{"compound": "bare Cu2O(111) surface", "system": "surface Cu atom (bonded to O, and to O of the adsorbate; 0.6 Å below the adsorbate-free surface's top heavy atom) beside reacted CF3COOH (split into C2F3O2 (on Cu) and H (on O)), coverage 0.81 per nm²", "method": "r²SCAN+rVV10", "remark": "another termination may be more stable; the surface is metastable, as it has a lower form; includes a rearrangement of the slab; other products may be lower", "bond length Cu-O [Å]": 1.85, "bond length Cu-O (to the adsorbate) [Å]": 1.84}